Computed values

Crystal & Space group & System & Theory & Remark & Surface energy [J/m2] \\
\hline
(0001) trigonal Mg₂Ga₂Se₂S₃ surface & No. 164 & - & r2SCAN+rVV10 & - & 0.1 \\
Nd5AgSe8 & I-4 & (100) surface & r2SCAN+rVV10 & - & 0.9 \\
(110) cubic La₃Tl surface & No. 221 & - & DFT (r2SCAN) & - & 0.9 \\
(100) orthorhombic CaTaO₂N surface & No. 33 & - & DFT (r2SCAN) & - & 1.4 \\
(001) orthorhombic LiNdBi surface & No. 62 & - & r2SCAN+rVV10 & - & 0.9 \\
calcite-type GaBO3 & R-3c & (10-14) surface & r2SCAN+rVV10 & - & 1.1 \\
Th5PSe4 & C2/m & (001) surface & DFT (r2SCAN) & - & 0.9 \\
(116) tetragonal Pt₄Cu₃Sb surface & No. 139 & - & DFT (r2SCAN) & - & 1.4 \\
(011̄) triclinic Bi₈In₄Nb₃ReO₂₈ surface & No. 1 & - & DFT (r2SCAN) & may be polar & 0.7 \\
SrCu2Sn2 & C2/m & (310) surface & r2SCAN+rVV10 & - & 0.8 \\
(201) monoclinic AlSbI₆ surface & No. 11 & - & r2SCAN+rVV10 & perhaps lowered by a distortion & 0.1 \\
(010) monoclinic In₇SbSe₂₀ surface & No. 8 & - & r2SCAN+rVV10 & - & 0.5 \\
(0001) L11 PdPt surface & - & - & DFT (r2SCAN) & - & 1.6 \\
Pb2GeO4 & P42/mbc & (111) surface & r2SCAN+rVV10 & - & 0.6 \\
(110) orthorhombic Rb₃PS₄ surface & No. 62 & - & r2SCAN+rVV10 & - & 0.3 \\
(101̄1) trigonal CuScS₂ surface & No. 156 & - & DFT (r2SCAN) & may be polar & 0.6 \\